Computed values

We ran PBEsol+SOC on FePt<sub>2</sub>Ni (space group P4/mmm, no. 123) and found that its DOS within ~0.2 eV of E<sub>F</sub> is 1.201 states/eV per atom, its maximum site-projected spin moment is 2.803 Bohr magnetons and its max. abs. orbital moment on a single atom is 0.064 Bohr magnetons.
We ran DFT (PBEsol) on B20 chromium monogermanide ((001) plane strained biaxially by -2%) and found that its DOS within ~0.2 eV of E<sub>F</sub> is 0.958 states/eV per atom, its spin polarization ratio near the Fermi energy is 26.95 %, its maximum site-projected spin moment is 0.715 Bohr magnetons, its E<sub>strained</sub> − E<sub>unstrained</sub> is 12.34 meV/atom and its avg. in-plane stress (+ = tension) is -7.617 GPa.
When HfRh<sub>5</sub> (space group Cmmm, no. 65) is calculated with vdW-DF-cx, the DOS within ~0.2 eV of E<sub>F</sub> is 1.164 states/eV per atom.
We ran r2SCAN meta-GGA on Y<sub>2</sub>AgZn<sub>4</sub>Ga<sub>3</sub> (space group P-4m2, no. 115) and found that its DOS within ~0.2 eV of E<sub>F</sub> is 0.309 states/eV per atom, its Hill-averaged shear modulus G<sub>H</sub> is 45.66 GPa, its VRH-averaged elastic modulus E is 116.8 GPa, its elastic modulus C<sub>11</sub> is 148.4 GPa, its elastic modulus C<sub>12</sub> is 45.75 GPa and its elastic modulus C<sub>13</sub> is 65.43 GPa.
When TiNbN<sub>2</sub> (space group P4/mmm, no. 123) is calculated with LAK, the DOS within ~0.2 eV of E<sub>F</sub> is 0.461 states/eV per atom and the average v<sub>F</sub> is 7.951 10⁵ m/s.
When Ti<sub>4</sub>NbN<sub>5</sub> (space group I4/mmm, no. 139) (lattice fixed to that of Ti<sub>4</sub>CrN<sub>5</sub>) is calculated with SCAN+rVV10, the DOS within ~0.2 eV of E<sub>F</sub> is 0.384 states/eV per atom.
We ran r2SCAN-L on SrCaCo<sub>4</sub>C<sub>4</sub> (space group I422, no. 97) and found that its DOS within ~0.2 eV of E<sub>F</sub> is 0.557 states/eV per atom.
When Mn<sub>3</sub>AsCl<sub>2</sub>Br (space group Pm, no. 6) is calculated with DFT (PBEsol), the DOS within ~0.2 eV of E<sub>F</sub> is 0.667 states/eV per atom, the spin polarization ratio near the Fermi energy is -88.67 % and the maximum site-projected spin moment is 4.302 Bohr magnetons.
When Lu<sub>2</sub>ZnSi<sub>2</sub> (space group Immm, no. 71) is calculated with DFT (PBEsol), the DOS within ~0.2 eV of E<sub>F</sub> is 0.590 states/eV per atom, the Hill-averaged shear modulus G<sub>H</sub> is 64.69 GPa, the VRH-averaged elastic modulus E is 159.1 GPa, the ν (Hill average) is 0.230, the v<sub>L</sub> (polycrystal) is 4.643 km s⁻¹ and the transverse wave speed c<sub>T</sub> in a polycrystalline solid is 2.750 km s⁻¹.
We ran r2SCAN meta-GGA on WRh<sub>4</sub>Al<sub>3</sub> (space group I4/mmm, no. 139) and found that its DOS within ~0.2 eV of E<sub>F</sub> is 0.808 states/eV per atom.
When Zr<sub>3</sub>NiO (space group Cmcm, no. 63) is calculated with DFT (PBEsol), the DOS within ~0.2 eV of E<sub>F</sub> is 0.670 states/eV per atom.
We ran r2SCAN meta-GGA on delta-Al<sub>3</sub>Ni<sub>2</sub> (strained +1.5% in shear between [1-100] and [0001]) and found that its DOS within ~0.2 eV of E<sub>F</sub> is 0.238 states/eV per atom, its E<sub>strained</sub> − E<sub>unstrained</sub> is 0.916 meV/atom and its shear stress σ<sub>s</sub> is 1.489 GPa.